First-principles data

When Pt3Zn5 (Pmm2, No. 25) (-0.75% biaxial strain in the (001) plane) is calculated with DFT-PBE, the atomic volume is 14.7 Å^3/atom.